the reaction Hf(N(CH3)2)2(NH3)(Cp)* → Hf(HN(CH3)2)(N(CH3)2)(NH2)(Cp)* on Hf/N-terminated HfN(100) by RPBE//rev-vdW-DF2 (remark: this method puts whole depositions too far uphill) -> surface reaction energy ΔE, each adsorbate in its own cell -0.65 eV
Ge(100)(2×1)-I, one I atop each dimer atom, etch step (*Ge)2(*GeI)GeI + H(g) → Ge-H-Ge, with the radical bridging the two atoms whose bond has parted (H• breaking the Ge-Ge dimer bond), lateral cell area of 1.28 nm² by RPBE//r²SCAN+rVV10 (remark: not checked against measurements; other bonds change too; the product isn't quite the equation's) -> E$_{rxn}$ at the lowest-energy site found, separated reactants → product -1.21 eV
ZnSnO$_3$ with an amorphous structure, reaction Sn-O + HF → Sn-F + H-O of one molecule with one Sn-O bond, for one 2.05 Å Sn–O bond chosen for its low-energy transition state, attacked Sn coordinated by 6 O, leaving O by 3 Sn, Sn–O–Sn angles 109° and 144° to that bond by r²SCAN on r²SCAN+rVV10 geometries (remark: the same calculation in r2SCAN+rVV10 missed its lab check on reaction energies; a learned potential made the glass; other bonds change too; the search is unsure in glasses with a metal; the attacked bond doesn't fully break; the energy may include a settling of the glass) -> ΔE$_{rxn}$ (vs. free molecule + empty glass, negative = favourable) 0.07 eV
dimerized Si(100)-(2×1) with one terminal Si-H bond per dimer atom, etch step (*Si)2(*SiH)SiH + F2(g) → (*Si)(*SiH)SiHF + *SiF (F2 breaking the Si-Si back bond; doped with As; As in place of a subsurface Si, two bonds from the site), periodic slab with a lateral area of 1.18 nm² by HSE06-D3(BJ)//r²SCAN+rVV10 (remark: not checked against measurements; a state is metallic, and so sensitive to the k-mesh; its electronic state is in doubt) -> ΔE$_r$ for the best of the sites examined (separated reactants to product) -6.66 eV
reaction Cu(acac)2* → Cu(CH3C(O)CHC(CH2)O)(acac)* + H* on Al/Cu-terminated η2-CuAl(001) (axes b < c < a), acac: acetylacetonate by optB88-vdW//rev-vdW-DF2 (remark: this method puts whole depositions too far uphill) -> surface reaction energy ΔE, each adsorbate in its own cell -0.86 eV
the reaction AlI3* → AlI2* + I* on Al/Cu-terminated θ-CuAl2(101) by r²SCAN+rVV10//rev-vdW-DF2 (remark: this method puts whole depositions too far uphill) -> surface reaction energy ΔE, each adsorbate in its own cell -0.15 eV
surface reaction CH$_3$NH$_2$_ads → CH$_2$NH$_2$_ads + H_ads on tetragonal MoSi$_2$(110) terminated by both Mo and Si atoms by rev-vdW-DF2 (remark: not checked against measurements) -> surface reaction energy ΔE, each adsorbate in its own cell 0.50 eV
a-SiO$_2$ surface with an areal OH density of 4.1 × 10¹⁴ cm⁻², reaction O-H* + O-Ti(C5H5)(NMe2)2* → (O)2Ti(C5H5)(NMe2)* + HNMe2 (later ligand exchange; following O-H* + TiCp(NMe2)3 → O-Ti(C5H5)(NMe2)2* + HNMe2; the grafted Ti is bonded to one O of the surface), periodic cell with a 1.45 nm² cross section by rev-vdW-DF2//r²SCAN+rVV10 (remark: not checked against measurements; one patch of a glass that a learned potential made) -> reaction energy to the separated products 0.12 eV, ΔE$_{rxn}$,sep at the best site found 0.02 eV, ΔE to the adsorbed products (before desorption) -0.33 eV, gaseous product desorption energy 0.45 eV
reaction HI* → H* + I* on Ni-terminated δ-Ni2Si(100) (axes b < a < c) precovered with 6.7 I per nm², simulation cell of 1.05 nm² in the surface plane by RPBE//rev-vdW-DF2 (remark: not checked against measurements) -> surface reaction energy ΔE, each adsorbate in its own cell -0.52 eV
reaction CH3OH* → CH3* + OH* on Ir(111) precovered with 1.9 hfac per nm², 1.61 nm² cell, hfac: hexafluoroacetylacetonate by optB88-vdW//rev-vdW-DF2 (remark: not checked against measurements; the layer rearranges into a higher form than its reference, and a lower one may exist) -> surface reaction energy ΔE, each adsorbate in its own cell 0.29 eV
reaction Al(acac)I2* → Al(acac)I* + I* on Al-terminated Ni2Al3(10-11), acac: acetylacetonate by RPBE//rev-vdW-DF2 (remark: this method puts whole depositions too far uphill) -> surface reaction energy ΔE, each adsorbate in its own cell -0.68 eV
Ru(CH$_3$C(CH)C(CH$_2$)CH$_3$)* → Ru* + CH$_3$C(CH)C(CH$_2$)CH$_3$* on RuAl(110) (mixed Al/Ru termination) by optB88-vdW//rev-vdW-DF2 (remark: this method puts whole depositions too far uphill) -> surface reaction energy ΔE, each adsorbate in its own cell 0.33 eV
single-layer MoS$_2$ with 1 of every 16 top-layer S atoms removed, etch step XeF2(g) → F (held as an anion, near the surface but with no covalent bond to it) + F (on 3 Mo) + Xe (near the surface, with no covalent bond to it) (XeF2 breaking its Xe-F bond), periodic slab with a lateral area of 1.40 nm² by RPBE//r²SCAN+rVV10 (remark: not checked against measurements) -> energy change on forming the product from the separated reactants -1.23 eV
the reaction SiH2(CH3)2* → SiH(CH3)2* + H* on Co(0001) by rev-vdW-DF2 (remark: not checked against measurements) -> surface reaction energy ΔE, each adsorbate in its own cell -1.71 eV
splitting of surface-bound Ta(CH$_3$)(NH)Cl into surface-bound Ta(CH$_3$)Cl and NH on the nitrogen-terminated (10$\bar{1}$1) face of the epsilon phase of TaN by RPBE//rev-vdW-DF2 (remark: this method puts whole depositions too far uphill) -> surface reaction energy ΔE, each adsorbate in its own cell 0.44 eV
surface reaction CH$_3$N(CH$_3$)NH_ads → CH$_3$N(CH$_2$)NH_ads + H_ads on single-crystal Pt(111) by RPBE//rev-vdW-DF2 (remark: not checked against measurements) -> surface reaction energy ΔE, each adsorbate in its own cell 0.17 eV